Compound, Space group, Case, Method, Electronic DOS in a window of about ±0.4 eV centered on the Fermi energy [states/eV per atom]
Ba₄PdZn₃, "Pmm2, No. 25", "neutral zinc monovacancy (V_Zn) (site 2 of 3), 32-atom cell", WC, 0.782